Crystal & Functional & Remark & ΔE_f [eV] \\
\hline
HfO₂:Ti,Sc with a 3-fold V_O beside both dopants (Δμ(O) = −4.15 eV) & VASP (PBEsol, Makov-Payne) & Fermi level 2 eV below the conduction edge & 0.909 \\
4-fold vacancy next to two Ti atoms in ZrO₂ (Δμ(O) = −2.45 eV) & our DFT code (r2SCAN, Freysoldt) & Fermi level 2 eV below the conduction edge & 2.42 \\
fourfold O beside Ti and Mg in Y2O3 at Δμ(O) = −2 eV & our DFT code (r2SCAN, Freysoldt) & Fermi level 2 eV below the conduction edge & 1.07 \\